Relaxed structures from a DFT study of the ligand transfer F* + Al(CH3)3 → CH3* + AlF(CH3)2, which hands CH3 to a top La atom (originally bonded to 9 F; already with 2 CH3 in place of as many F) on LaF3(0001)

They can include metastable forms and reference structures, such as a clean host or a free molecule. Learned potentials proposed many of the starting structures, and made any amorphous part.

A slab (AlC5F79H15La27), relaxed in r2SCAN+rVV10 with the first 24 atoms held:
127
Lattice="12.3864 0 0 6.1932 10.727 0 0 0 27.5" pbc="T T F"
F 9.851 0.834 6.003
F 6.738 0.966 6.004
F 1.99 1.778 6.003
F 3.66 4.408 6.004
F 12.938 4.535 6
F 8.18 5.353 6.004
F 9.845 7.982 6
F 6.738 8.114 6.003
F 14.376 8.937 6
F 10.323 3.577 6.57
F 16.513 7.152 6.57
F 10.322 10.725 6.57
F 0 0 7.025
F 6.193 3.575 7.03
F 12.386 7.151 7.018
La 8.314 2.275 7.205
La 4.007 2.389 7.205
La 12.455 2.486 7.204
La 14.505 5.848 7.205
La 10.198 5.968 7.205
La 6.259 6.062 7.205
La 8.312 9.424 7.204
La 16.392 9.543 7.204
La 12.455 9.638 7.205
F 8.258 0.002 8.023
F 2.066 3.574 8.022
F 8.256 7.151 8.022
F 2.284 0.908 8.406
F 5.844 1.146 8.413
F 10.454 1.528 8.404
F 8.485 4.48 8.412
F 12.032 4.721 8.423
F 4.261 5.105 8.412
F 14.666 8.059 8.402
F 5.835 8.291 8.409
F 10.458 8.664 8.402
F 8.091 2.17 9.615
F 12.659 2.331 9.599
F 4.028 2.643 9.605
F 14.278 5.742 9.614
F 6.471 5.913 9.605
F 10.208 6.211 9.613
F 8.082 9.32 9.603
F 12.659 9.495 9.609
F 16.412 9.793 9.599
F 10.321 10.725 10.316
F 10.332 3.578 10.374
F 16.51 7.145 10.351
La 6.172 1.146 10.843
La 2.108 1.192 10.825
La 10.288 1.22 10.822
La 4.088 4.799 10.847
La 8.306 4.78 10.841
La 6.177 8.293 10.835
La 14.49 8.34 10.835
La 10.285 8.377 10.828
La 12.381 4.737 10.87
F 6.192 3.572 11
F 12.377 7.159 10.969
F 6.192 10.719 10.983
F 8.252 0.002 11.272
F 2.063 3.559 11.273
F 8.253 7.152 11.261
F 12.124 2.455 12.044
F 16.579 9.234 12.043
F 4.18 2.051 12.052
F 8.485 2.594 12.076
F 10.402 5.678 12.086
F 5.898 6.049 12.058
F 14.632 6.15 12.08
F 12.058 9.64 12.068
F 8.501 9.75 12.05
F 10.284 0.918 13.241
F 4.03 4.457 13.247
F 10.164 8.042 13.245
F 14.229 8.607 13.215
F 1.865 1.334 13.301
F 6.467 1.258 13.298
F 12.704 4.78 13.307
F 8.064 5.043 13.26
F 6.487 8.408 13.255
F 10.346 3.62 13.735
F 16.476 7.121 13.685
F 4.155 0.014 13.752
La 12.298 2.383 14.414
La 16.483 9.4 14.438
La 4.127 2.269 14.471
La 8.38 2.429 14.468
La 10.221 5.917 14.504
La 6.09 6.038 14.464
La 14.55 5.958 14.54
La 8.385 9.594 14.46
La 12.339 9.62 14.472
F 12.368 7.124 14.729
F 6.174 10.688 14.749
F 6.211 3.579 14.753
F 8.298 0.014 14.925
F 2.044 3.522 14.963
F 8.215 7.178 15.015
F 14.884 8.093 15.618
F 10.384 8.895 15.631
F 10.37 1.789 15.663
F 8.715 4.437 15.671
F 11.904 4.461 15.738
F 4.191 5.291 15.662
F 5.6 8.045 15.676
C 2.513 0.857 16.288
C 5.79 0.977 16.306
H 1.437 0.805 16.529
H 6.833 1.22 16.571
H 2.831 1.755 16.844
H 2.968 0.04 16.874
H 5.579 0.067 16.896
H 5.22 1.728 16.881
H 10.669 7.175 17.077
H 14.032 6.714 17.209
H 14.696 5.059 17.268
Al 12.058 4.919 17.517
H 9.572 5.827 17.467
C 13.876 5.705 17.61
C 10.574 6.237 17.639
H 12.649 2.472 18.116
H 10.905 2.703 18.196
C 11.865 3.182 18.411
H 14.087 5.825 18.681
H 10.557 6.573 18.683
H 11.943 3.264 19.5

A slab (AlC5F79H15La27), relaxed in r2SCAN+rVV10 with the first 24 atoms held:
127
Lattice="12.3864 0 0 6.1932 10.727 0 0 0 27.5" pbc="T T F"
F 9.851 0.834 6.003
F 6.738 0.966 6.004
F 1.99 1.778 6.003
F 3.66 4.408 6.004
F 12.938 4.535 6
F 8.18 5.353 6.004
F 9.845 7.982 6
F 6.738 8.114 6.003
F 14.376 8.937 6
F 10.323 3.577 6.57
F 16.513 7.152 6.57
F 10.322 10.725 6.57
F 0 0 7.025
F 6.193 3.575 7.03
F 12.386 7.151 7.018
La 8.314 2.275 7.205
La 4.007 2.389 7.205
La 12.455 2.486 7.204
La 14.505 5.848 7.205
La 10.198 5.968 7.205
La 6.259 6.062 7.205
La 8.312 9.424 7.204
La 16.392 9.543 7.204
La 12.455 9.638 7.205
F 8.258 0.002 8.023
F 2.066 3.574 8.022
F 8.255 7.151 8.022
F 2.285 0.908 8.406
F 5.843 1.146 8.412
F 10.453 1.529 8.405
F 8.485 4.479 8.412
F 12.032 4.721 8.423
F 4.262 5.105 8.412
F 14.666 8.059 8.402
F 5.834 8.291 8.409
F 10.459 8.665 8.402
F 8.089 2.169 9.615
F 12.659 2.33 9.598
F 4.029 2.644 9.605
F 14.279 5.741 9.613
F 6.471 5.913 9.605
F 10.206 6.211 9.612
F 8.081 9.32 9.602
F 12.661 9.499 9.609
F 16.411 9.794 9.599
F 10.321 10.725 10.317
F 10.333 3.578 10.375
F 16.51 7.145 10.352
La 6.172 1.146 10.841
La 2.108 1.192 10.825
La 10.288 1.22 10.822
La 4.087 4.799 10.847
La 8.307 4.781 10.84
La 6.177 8.293 10.835
La 14.49 8.342 10.834
La 10.285 8.376 10.829
La 12.381 4.737 10.87
F 6.191 3.573 11.003
F 12.377 7.159 10.964
F 6.192 10.719 10.986
F 8.252 0.003 11.274
F 2.063 3.559 11.273
F 8.251 7.152 11.26
F 12.123 2.456 12.043
F 16.58 9.235 12.043
F 8.501 9.751 12.049
F 4.18 2.05 12.052
F 8.486 2.597 12.076
F 10.404 5.681 12.085
F 5.896 6.049 12.059
F 14.629 6.152 12.079
F 12.057 9.637 12.068
F 10.283 0.919 13.243
F 4.023 4.457 13.247
F 10.157 8.042 13.246
F 14.232 8.612 13.216
F 1.865 1.332 13.301
F 6.47 1.255 13.298
F 12.706 4.777 13.306
F 8.066 5.049 13.26
F 6.488 8.408 13.257
F 10.344 3.623 13.736
F 16.476 7.121 13.686
F 4.157 0.014 13.752
La 12.297 2.383 14.412
La 16.482 9.4 14.438
La 4.126 2.269 14.47
La 8.38 2.43 14.467
La 10.218 5.92 14.508
La 6.09 6.039 14.465
La 14.549 5.956 14.541
La 8.385 9.594 14.46
La 12.341 9.622 14.472
F 6.21 3.58 14.747
F 12.367 7.124 14.726
F 6.173 10.688 14.751
F 8.299 0.015 14.931
F 2.041 3.521 14.966
F 8.213 7.181 15.023
F 14.881 8.092 15.618
F 10.385 8.896 15.63
F 10.371 1.794 15.666
F 8.71 4.437 15.672
F 11.903 4.461 15.737
F 4.191 5.29 15.664
F 5.596 8.045 15.679
C 2.514 0.859 16.287
C 5.791 0.981 16.304
H 1.437 0.817 16.526
H 6.837 1.214 16.564
H 2.84 1.752 16.846
H 2.96 0.036 16.872
H 5.574 0.072 16.895
H 5.23 1.738 16.879
H 10.679 7.183 17.072
H 14.03 6.711 17.207
H 14.694 5.057 17.271
H 9.571 5.839 17.446
Al 12.054 4.92 17.514
C 13.874 5.703 17.61
C 10.574 6.243 17.628
H 12.599 2.455 18.073
H 10.87 2.734 18.24
C 11.852 3.185 18.411
H 14.083 5.827 18.681
H 10.548 6.573 18.675
H 11.987 3.257 19.495

A slab (AlC5F79H15La27), relaxed in r2SCAN+rVV10 with the first 24 atoms held:
127
Lattice="12.3864 0 0 6.1932 10.727 0 0 0 27.5" pbc="T T F"
F 9.851 0.834 6.003
F 6.738 0.966 6.004
F 1.99 1.778 6.003
F 3.66 4.408 6.004
F 12.938 4.535 6
F 8.18 5.353 6.004
F 9.845 7.982 6
F 6.738 8.114 6.003
F 14.376 8.937 6
F 10.323 3.577 6.57
F 16.513 7.152 6.57
F 10.322 10.725 6.57
F 0 0 7.025
F 6.193 3.575 7.03
F 12.386 7.151 7.018
La 8.314 2.275 7.205
La 4.007 2.389 7.205
La 12.455 2.486 7.204
La 14.505 5.848 7.205
La 10.198 5.968 7.205
La 6.259 6.062 7.205
La 8.312 9.424 7.204
La 16.392 9.543 7.204
La 12.455 9.638 7.205
F 14.449 3.583 8.005
F 8.265 7.147 8.006
F 14.445 10.722 8.008
F 2.249 0.901 8.413
F 5.831 1.156 8.431
F 10.484 1.501 8.402
F 8.478 4.474 8.429
F 12.023 4.729 8.401
F 4.276 5.099 8.437
F 14.661 8.049 8.401
F 5.843 8.325 8.401
F 10.473 8.676 8.405
F 8.154 2.097 9.597
F 12.662 2.425 9.609
F 3.926 2.626 9.607
F 14.274 5.748 9.614
F 6.5 6.011 9.599
F 10.237 6.211 9.614
F 8.151 9.274 9.605
F 12.649 9.493 9.617
F 16.348 9.756 9.61
F 4.12 0.044 10.405
F 10.301 3.555 10.416
F 4.158 7.134 10.395
F 6.195 3.58 10.662
F 6.194 10.72 10.731
La 2.084 1.24 10.84
La 10.283 1.194 10.817
La 12.354 4.726 10.822
La 8.281 4.801 10.848
La 6.217 8.292 10.819
La 14.512 8.349 10.821
La 10.3 8.402 10.837
La 6.201 1.168 10.855
La 4.103 4.771 10.872
F 12.393 7.159 11.003
F 14.434 3.612 11.292
F 8.299 7.151 11.25
F 14.429 10.703 11.255
F 4.317 2.246 12.071
F 12.132 2.338 12.076
F 8.28 2.636 12.057
F 10.411 5.646 12.071
F 5.956 5.871 12.069
F 14.704 6.199 12.065
F 16.68 9.258 12.085
F 12.047 9.658 12.081
F 8.406 9.814 12.075
F 9.887 0.856 13.153
F 2.026 1.67 13.245
F 12.711 4.813 13.248
F 6.701 8.119 13.169
F 14.254 8.597 13.242
F 8.123 5.031 13.325
F 10.182 8.053 13.262
F 6.43 1.221 13.359
F 4.008 4.562 13.394
F 10.375 3.471 13.666
F 4.033 0.043 13.775
F 4.204 7.209 13.78
F 12.375 0 14.073
La 14.532 6.077 14.423
La 4.093 2.288 14.496
La 8.389 2.365 14.451
La 12.439 2.446 14.486
La 10.325 5.774 14.462
La 6.198 6.089 14.507
La 8.288 9.48 14.48
La 16.437 9.538 14.483
La 12.229 9.629 14.482
F 6.195 3.622 14.733
F 12.364 7.147 14.762
F 8.176 0.006 15.075
F 14.513 3.696 15.074
F 8.339 7.076 15.086
F 10.509 1.429 15.536
F 5.909 8.424 15.546
F 8.917 4.261 15.704
F 11.879 4.464 15.675
F 14.918 8.057 15.657
F 10.322 8.95 15.7
F 4.111 5.591 15.871
C 2.02 0.84 16.232
C 5.616 0.915 16.308
H 0.958 0.64 16.483
H 6.149 1.845 16.576
H 2.554 0.08 16.83
H 2.244 1.763 16.787
H 6.194 0.147 16.85
H 4.686 0.952 16.897
H 7.158 4.993 16.948
H 6.943 6.737 17.216
C 6.558 5.744 17.476
H 4.277 2.973 17.58
Al 4.575 5.575 17.664
H 2.795 3.767 18.119
H 16.539 8.084 18.095
C 3.889 3.802 18.182
H 15.04 7.196 18.327
H 6.873 5.615 18.521
C 16.123 7.148 18.482
H 4.144 3.537 19.214
H 16.281 7.157 19.565

A slab (C3F78H9La27), relaxed in r2SCAN+rVV10 with the first 24 atoms held:
117
Lattice="12.3864 0 0 6.1932 10.727 0 0 0 27.5" pbc="T T F"
F 9.851 0.834 6.003
F 6.738 0.966 6.004
F 1.99 1.778 6.003
F 3.66 4.408 6.004
F 12.938 4.535 6
F 8.18 5.353 6.004
F 9.845 7.982 6
F 6.738 8.114 6.003
F 14.376 8.937 6
F 10.323 3.577 6.57
F 16.513 7.152 6.57
F 10.322 10.725 6.57
F 0 0 7.025
F 6.193 3.575 7.03
F 12.386 7.151 7.018
La 8.314 2.275 7.205
La 4.007 2.389 7.205
La 12.455 2.486 7.204
La 14.505 5.848 7.205
La 10.198 5.968 7.205
La 6.259 6.062 7.205
La 8.312 9.424 7.204
La 16.392 9.543 7.204
La 12.455 9.638 7.205
F 14.449 3.582 8.002
F 8.265 7.149 8.006
F 14.445 10.722 8.006
F 2.251 0.898 8.41
F 5.831 1.157 8.43
F 10.484 1.504 8.403
F 8.478 4.47 8.425
F 12.024 4.732 8.411
F 4.276 5.099 8.427
F 14.656 8.045 8.41
F 5.843 8.328 8.399
F 10.475 8.673 8.41
F 8.154 2.098 9.597
F 12.668 2.424 9.611
F 3.923 2.624 9.599
F 14.289 5.729 9.62
F 6.497 6.008 9.588
F 10.22 6.207 9.618
F 8.15 9.277 9.607
F 12.655 9.506 9.622
F 16.346 9.758 9.606
F 4.125 0.031 10.406
F 10.303 3.557 10.428
F 4.15 7.142 10.392
F 6.187 3.577 10.666
F 6.195 10.723 10.729
La 2.088 1.228 10.835
La 6.205 1.16 10.849
La 10.281 1.192 10.818
La 12.362 4.722 10.845
La 4.088 4.775 10.845
La 8.28 4.797 10.844
La 6.211 8.298 10.814
La 14.508 8.348 10.84
La 10.294 8.39 10.841
F 12.393 7.155 10.97
F 8.29 7.149 11.248
F 14.439 3.6 11.3
F 14.429 10.703 11.262
F 5.945 5.886 12.035
F 4.311 2.218 12.054
F 12.116 2.342 12.078
F 8.27 2.629 12.057
F 10.429 5.658 12.085
F 14.69 6.204 12.079
F 16.682 9.285 12.078
F 12.048 9.621 12.094
F 8.406 9.808 12.082
F 9.89 0.87 13.162
F 2.012 1.655 13.24
F 6.684 8.134 13.162
F 12.729 4.778 13.278
F 8.13 5.038 13.297
F 10.149 8.04 13.28
F 14.268 8.637 13.277
F 6.43 1.184 13.357
F 4.021 4.567 13.352
F 10.357 3.485 13.686
F 4.191 7.236 13.731
F 4.035 0.017 13.787
F 12.383 0.008 14.102
La 6.131 6.066 14.44
La 4.087 2.285 14.456
La 8.377 2.371 14.451
La 12.428 2.46 14.48
La 10.306 5.784 14.481
La 14.617 6.061 14.475
La 8.28 9.457 14.493
La 12.232 9.619 14.491
La 16.439 9.557 14.49
F 6.214 3.587 14.653
F 12.386 7.144 14.769
F 8.158 0.01 15.112
F 2.131 3.673 15.083
F 8.285 7.05 15.133
F 10.509 1.428 15.547
F 5.904 8.422 15.549
F 8.83 4.295 15.713
F 11.831 4.446 15.709
F 14.986 8.063 15.711
F 10.329 8.914 15.713
C 2.088 0.842 16.237
C 5.601 1.011 16.335
C 4.274 5.5 16.312
H 1.031 0.641 16.51
H 6.421 1.712 16.568
H 4.803 4.567 16.578
H 2.645 0.1 16.835
H 2.307 1.783 16.765
H 4.822 6.303 16.837
H 5.863 0.112 16.919
H 4.754 1.398 16.932
H 3.345 5.434 16.901
